{"formula": "Be2H10Si5", "sg": "P-1", "xc": "r2SCAN", "magnetic moment [μB per atom]": 0.00}
{"formula": "Ba4CdPt5", "sg": "C2/m", "xc": "r²SCAN with the coupling to phonons", "electronic specific heat coefficient γ calculated with r2SCAN [mJ/(mol K²)]": 5.37}